DFT (PBEsol) gives Ta₃Ni (P4/mmm) an elastic stiffness coefficient c13 of 163.0 GPa, an elastic stiffness coefficient c33 of 286.7 GPa, an elastic stiffness coefficient c44 of 65.69 GPa, a Poisson's ratio νH in the Hill approximation of 0.378, an isotropic aggregate VP of 4.285 km s⁻¹ and a polycrystalline transverse sound velocity of 1.899 km s⁻¹. rVV10 predicts that V₃MoS₅Se₃ (P3m1) has an elastic stiffness coefficient c13 of 12.10 GPa, an elastic stiffness coefficient c33 of 53.94 GPa, an elastic stiffness coefficient c44 of 9.07 GPa, a highest spin moment of any atom of 0.816 μ_B and a Poisson's ratio νH in the Hill approximation of 0.276. BEEF-vdW gives KGaSi (P6₃/mmc) an elastic stiffness coefficient c13 of 4.97 GPa, an elastic stiffness coefficient c33 of 42.54 GPa, an elastic stiffness coefficient c44 of 12.72 GPa, a Poisson's ratio νH in the Hill approximation of 0.197, an isotropic aggregate VP of 4.883 km s⁻¹ and a polycrystalline transverse sound velocity of 3.001 km s⁻¹. DFT (PBEsol) gives LiLaSe₂ (R-3m) an elastic stiffness coefficient c13 of 25.36 GPa, an elastic stiffness coefficient c33 of 52.16 GPa, an elastic stiffness coefficient c44 of 17.96 GPa, a Poisson's ratio νH in the Hill approximation of 0.281, an isotropic aggregate VP of 3.691 km s⁻¹ and a polycrystalline transverse sound velocity of 2.038 km s⁻¹. DFT (PBEsol) gives MgLa₂ZrO₆ (R3) an elastic stiffness coefficient c13 of 56.72 GPa, an elastic stiffness coefficient c33 of 122.9 GPa, an elastic stiffness coefficient c44 of 69.66 GPa, a Poisson's ratio νH in the Hill approximation of 0.249, an isotropic aggregate VP of 5.705 km s⁻¹ and a polycrystalline transverse sound velocity of 3.300 km s⁻¹. DFT (PBEsol) gives RuCuBi2O6 (R3) (remark: not the ground state) an elastic stiffness coefficient c13 of 41.80 GPa, an elastic stiffness coefficient c33 of 45.43 GPa, an elastic stiffness coefficient c44 of 32.67 GPa, a highest spin moment of any atom of 0.646 μ_B, a Poisson's ratio νH in the Hill approximation of 0.339 and an isotropic aggregate VP of 3.524 km s⁻¹. DFT (PBEsol) predicts that GaAl2BN4 (R3m) has an elastic stiffness coefficient c13 of 99.08 GPa, an elastic stiffness coefficient c33 of 530.6 GPa, an elastic stiffness coefficient c44 of 100.7 GPa, a Poisson's ratio νH in the Hill approximation of 0.313, a HV (empirical estimate) of 14.01 GPa and an isotropic aggregate VP of 9.092 km s⁻¹. DFT (PBEsol) gives Al₂BP₂As (I-4m2) an elastic stiffness coefficient c13 of 68.38 GPa, an elastic stiffness coefficient c33 of 184.4 GPa, an elastic stiffness coefficient c44 of 60.09 GPa, a Poisson's ratio νH in the Hill approximation of 0.269, a HV (empirical estimate) of 8.051 GPa and an isotropic aggregate VP of 7.366 km s⁻¹. DFT (PBEsol) predicts that Ir₂InGe (P4/mmm) has an elastic stiffness coefficient c13 of 154.2 GPa, an elastic stiffness coefficient c33 of 321.6 GPa, an elastic stiffness coefficient c44 of 32.32 GPa, a Poisson's ratio νH in the Hill approximation of 0.384, an isotropic aggregate VP of 4.287 km s⁻¹ and a polycrystalline transverse sound velocity of 1.864 km s⁻¹. DFT (PBEsol) predicts that Y₂AgC (R-3m) has an elastic stiffness coefficient c13 of 58.86 GPa, an elastic stiffness coefficient c33 of 114.6 GPa, an elastic stiffness coefficient c44 of 34.13 GPa, a Drude plasma energy ħω_p averaged over directions of 3.524 eV, an intraband plasma energy for polarisation parallel to the basal plane of 3.891 eV and a Drude plasma energy ħω_p along the c axis of 2.640 eV. DFT (PBEsol) predicts that Cs₄BeP₂ (R-3m) has an elastic stiffness coefficient c13 of 6.19 GPa, an elastic stiffness coefficient c33 of 35.85 GPa, an elastic stiffness coefficient c44 of 5.35 GPa, a Poisson's ratio νH in the Hill approximation of 0.296, an isotropic aggregate VP of 2.612 km s⁻¹ and a polycrystalline transverse sound velocity of 1.406 km s⁻¹. HSE06 hybrid DFT gives Cu₃Ir (I4/mmm) an elastic stiffness coefficient c13 of 166.6 GPa, an elastic stiffness coefficient c33 of 219.2 GPa, an elastic stiffness coefficient c44 of 93.97 GPa, a Poisson's ratio νH in the Hill approximation of 0.362, an isotropic aggregate VP of 4.516 km s⁻¹ and a polycrystalline transverse sound velocity of 2.098 km s⁻¹. BLYP predicts that SnHfO₃ (R3m) has an elastic stiffness coefficient c13 of 59.13 GPa, an elastic stiffness coefficient c33 of 155.6 GPa, an elastic stiffness coefficient c44 of 34.14 GPa, a Poisson's ratio νH in the Hill approximation of 0.308, an isotropic aggregate VP of 4.829 km s⁻¹ and a polycrystalline transverse sound velocity of 2.542 km s⁻¹. DFT (PBEsol) predicts that BeCd₂Zn₅Te₈ (R3m) has an elastic stiffness coefficient c13 of 29.72 GPa, an elastic stiffness coefficient c33 of 92.98 GPa, an elastic stiffness coefficient c44 of 18.56 GPa, a Poisson's ratio νH in the Hill approximation of 0.307, an isotropic aggregate VP of 3.659 km s⁻¹ and a polycrystalline transverse sound velocity of 1.932 km s⁻¹. HSE06 hybrid DFT gives Ba₂ZnCuP₂ (P-6m2) an elastic stiffness coefficient c13 of 29.03 GPa, an elastic stiffness coefficient c33 of 93.76 GPa, an elastic stiffness coefficient c44 of 37.88 GPa, a highest spin moment of any atom of 0.095 μ_B, a Poisson's ratio νH in the Hill approximation of 0.215 and an isotropic aggregate VP of 4.511 km s⁻¹. rev-vdW-DF2 gives CaPdTe (P-6m2) an elastic stiffness coefficient c13 of 19.87 GPa, an elastic stiffness coefficient c33 of 81.83 GPa, an elastic stiffness coefficient c44 of 13.39 GPa, a Poisson's ratio νH in the Hill approximation of 0.394, an isotropic aggregate VP of 3.605 km s⁻¹ and a polycrystalline transverse sound velocity of 1.508 km s⁻¹.